NH2 on an amorphous HfO2 film surface with [OH] = 6.7 nm⁻² (coverage 0.84 per nm², reacted: NH3 (with H from the surface, on Hf)) was studied in HSE06-D3//r²SCAN+rVV10 (remark: not checked against measurements; one small patch, and a learned potential made the glass; other products may be lower), where its reactive adsorption energy from the gas (negative if exothermic) equals -0.98 eV. The reaction MoOCl4 → MoOCl3* + Cl* at a full inhibitor layer of bis(dimethylamino)dimethylsilane (bound by SiMe2(NMe2)2 → SiC6H17N2* + ½ H2; 2.0 per nm²), less one molecule per cell, on bare Mo(110) (1.54 nm² cell) was studied in optB88-vdW//r²SCAN+rVV10 (remark: not checked against measurements; other bonds change too), where its reaction energy (from the separated reactants to the adsorbed products) equals -6.87 eV. Within r²SCAN-D4/SMD//B3LYP-D4, the aqueous cleavage of the Si-N bond of SiF3-NHSiH3 (a cluster model of silicon nitride) by water (helped by NH4⁺) (associative attack at 1 molar etchant, with 3 more water molecules included explicitly) (remark: this method missed its lab check; in ωB97M-V/SMD it lies below a neighboring minimum, so is no barrier from that side) is found to have a Gibbs energy of the second transition state relative to the separated reactants (H transfer, 25 °C) of 13.8 kJ/mol and a Gibbs energy of the third transition state relative to the separated reactants (H transfer, 25 °C) of 9.1 kJ/mol. Within PBEsol on HSE06 geometries, the gallium self-interstitial (Ga_i) in GaP (charge +2, spin 1/2, about Td symmetry, nucleus: P with 4 Ga at 2.35 to 2.36 Å, 9.74 Å from the atom with the most spin, mean of 12 alike) (remark: the isotropic part lacks core polarization; in a test radical the isotropic part was over 25% off the all-electron value) is found to have an isotropic ³¹P hyperfine coupling a of 6.17 MHz and an axial ³¹P hyperfine coupling b (A∥ = a + 2b) of 0.97 MHz. Substitutional antimony on the boron site (SbB) in cubic AsB (F-43m, cubic) was studied in DD-RSH-CAM, where its distance from the Sb atom to its nearest neighbour, As (charge 0) equals 2.47 Å and its displacement of the Sb atom from the lattice site (charge 0) equals 0.38 Å. Within DD-RSH-CAM, magnesium at an interstitial site (Mg_i) in CaF2 (Fm-3m, cubic) (remark: this charge state isn't settled) is found to have a distance from the Mg atom to its nearest neighbour, F (charge -2) of 2.01 Å. RuAl (110) surface, bare before adsorption, with 12.0 × 10¹⁴ H atoms/cm² adsorbed (1.00 nm² surface cell) was studied in r²SCAN+rVV10 (remark: r2SCAN+rVV10's magnetism here may be an artefact), where its mean Bader charge before the modification (surface Ru bonded to 2 H of the added atoms) equals -1.83 e, its mean Bader charge after the modification (surface Ru bonded to 2 H of the added atoms) equals -1.49 e, its mean length of the intact back bonds to Al before the modification (surface Ru bonded to 2 H of the added atoms) equals 2.577 Å and its mean length of the intact back bonds to Al after the modification (surface Ru bonded to 2 H of the added atoms) equals 2.596 Å. [Sn(HO2)(OH)5]²⁻ in aqueous solution (octahedral, singlet, ligand bound by 1 O, protonated at O; ligand, in any protonation state: peroxide) was studied in B3LYP-D4/C-PCM with 12 explicit outer waters, where its mean bond length from Sn to the ligand's O equals 2.149 Å, its mean bond length from Sn to hydroxide equals 2.085 Å, its number of hydrogen bonds donated to the outer waters equals 2 and its number of hydrogen bonds accepted from the outer waters equals 11. Within optB88-vdW//r²SCAN+rVV10, tricarbonyl(trimethylenemethane)ruthenium adsorbed on a full inhibitor layer of aniline (bound by aniline + OH* → C6H6N* + H2O; 4.5 per nm²) on OH-terminated amorphous Al2O3 (7.2 OH nm⁻²) (1.11 nm² supercell) (remark: not checked against measurements; one patch of a glass that a learned potential made; the slab has a lower form) is found to have a molecular adsorption energy (negative if bound) of -0.62 eV. Within ωB97M-V//ωB97X-D3(BJ), the reactant complex of the gas-phase reaction Hf(N(CH3)2)3Cp + C6H5OH → Hf(OC6H5)(N(CH3)2)2Cp + HN(CH3)2 (singlet; second reactant: a molecular model of a phenolic hydroxyl; surface modeled: an oxidised carbon mask, or a resist) (remark: not checked against measurements) is found to have an enthalpy at 298 K relative to the separated reactants of -44.6 kJ/mol. Within HSE06-D3(BJ)//r²SCAN+rVV10, the reaction Ga(CH3)3(g) + NH2* → NH(Ga(CH3)2)* + CH4(g) (exchange with a surface group; the two bonds swap partners) at a surface Al atom on AlN(0001) with H background coverage around the reaction site (three-quarters of the surface atoms H-terminated, an adjacent Al among them, A = 1.00 nm² per cell) (remark: not checked against measurements; the surface rearranged as it relaxed) is found to have an adsorption energy before reaction (negative if bound) of -0.66 eV, a reaction energy (from the separated reactants to the separated products) of -1.41 eV, a reaction energy (from the separated reactants to the adsorbed products, before desorption) of -2.01 eV and a desorption energy of the gaseous product of 0.59 eV. Heusler InNi2Sc was studied in r2SCAN meta-GGA (remark: not checked against measurements), where its share of the projected density of states at the Fermi level (In p orbitals) equals 18 %. Within ωB97M-V//PBE0-D3(BJ), the gas-phase reaction Al(C2H5)F2 → AlHF2 + C2H4 (remark: this method missed its lab check) is found to have a reaction enthalpy at 298 K of 126.6 kJ/mol. Within ωB97M-V//PBE0-D3(BJ), the gas-phase reaction Si(OMe)3(StBu) → Si(OMe)3 + StBu (remark: not checked against measurements) is found to have a bond dissociation enthalpy at 298 K of 403.7 kJ/mol, a Gibbs energy of reaction at 298 K and 1 bar of 345 kJ/mol, a Gibbs energy of reaction at 500 K and 1 bar of 304 kJ/mol and a Gibbs energy of reaction at 700 K and 1 bar of 263 kJ/mol. Within DD-RSH-CAM, interstitial As in alpha-quartz SiO2 (P3221) (remark: a lower state may be missing; a charge may not be stable; the host's gap may be too wide; this method missed its lab check) is found to have a transition level above valence band (-1/-2) of 9.31 eV, a transition level below conduction band (-1/-2) of 1.62 eV, a transition level above valence band (-2/-3) of 9.46 eV and a transition level below conduction band (-2/-3) of 1.46 eV. Within r²SCAN+rVV10, NH2 adsorbed on hydroxylated bixbyite Y2O3(111), with 3.1 bridging OH per nm² (coverage 0.52 per nm², intact) (remark: not checked against measurements) is found to have an adsorption energy (negative if bound) of -0.84 eV.